DFT results

compound, space group, system, theory, remark, d(Hf–As) for the 4 closest As atoms [Å], stretching force constant between hafnium and each of its 4 nearest arsenic atoms [eV/Å²]
zinc-blende AsGa, #216, "hafnium replacing gallium, in the q = +1 charge state", PBEsol, "from a small supercell, whose images affect the defect strongly", 2.56, 8.6
zinc-blende AlAs, #216, "hafnium replacing aluminum, in the q = +1 charge state", HSE06, -, 2.57, 8.7